First-principles data

formula  system  functional  remark  effective coordination number of O  mean bond distance of O to its bonded neighbours [angstrom]
orthorhombic antipolar Hf0.5Zr0.5O2 (space group No. 61, Pbca) containing beryllium on 3.12% of its cation sites and charge-balancing oxygen vacancies on 1.56% of its O sites  lattice-matched to the polar phase's (111) plane under -2% biaxial strain, own minimum-energy orientation, cation disorder from a single Zr16Hf15BeO63 SQS  r2SCAN+rVV10  -  3.3  2.099
zb-Zn0.67Mg0.33O with 8.33% of the cations replaced by Na and 4.17% of the O sites left vacant for charge compensation  cell and ions relaxed to zero stress, single Zn28Mg16Na4O46 SQS cell  r2SCAN+rVV10  -  3.9  1.966
orthorhombic antipolar ZrO2 (space group No. 61, Pbca) containing gallium on 3.12% and vanadium on 3.12% of its cation sites  cell and ions relaxed to zero stress, single Zr30GaVO64 SQS cell  r2SCAN+rVV10  -  3.4  2.129
antipolar orthorhombic (Pbca) HfO2 with Al on 6.25% of the cation sites and Mo on 3.12% of the cation sites  stress-free, one quasi-random Hf29Al2MoO64 cell  r2SCAN+rVV10  -  3.4  2.108
tetragonal (P42/nmc) HfO2 with La on 3.12% of the cation sites, Y on 3.12% of the cation sites and compensating vacancies on 1.56% of the O sites  stress-free, one quasi-random Hf30LaYO63 cell  r2SCAN+rVV10  the tetragonal cell is distorted, and is tetragonal only on average  3.4  2.141
tetragonal (P42/nmc) ZrO2 with Ba on 3.12% of the cation sites and W on 3.12% of the cation sites  stress-free, one quasi-random Zr30BaWO64 cell  r2SCAN+rVV10  -  3.1  2.131
orthorhombic antipolar Hf0.5Zr0.5O2 (space group No. 61, Pbca) containing lutetium on 6.25% of its cation sites and charge-balancing oxygen vacancies on 1.56% of its O sites  lattice-matched to the polar phase's (111) plane under 0% biaxial strain, own minimum-energy orientation, cation disorder from a single Hf15Zr15Lu2O63 SQS  r2SCAN+rVV10  -  3.4  2.142
polar orthorhombic (Pca21) Hf0.5Zr0.5O2 with Mg on 3.12% of the cation sites, compensating vacancies on 1.56% of the O sites and uncompensated vacancies on 1.56% of the O sites  stress-free, one quasi-random Zr16Hf15MgO62 cell  r2SCAN+rVV10  -  3.4  2.134
tetragonal (P42/nmc) ZrO2 with Al on 3.12% of the cation sites and V on 3.12% of the cation sites  stress-free, one quasi-random Zr30AlVO64 cell  r2SCAN+rVV10  -  3.1  2.106
Hf0.25Zr0.75O2 in the antipolar Pbca structure with a cation-site Ti doping level of 6.25%  cell and ions relaxed to zero stress, single Zr23Hf7Ti2O64 SQS cell  r2SCAN+rVV10  -  3.4  2.133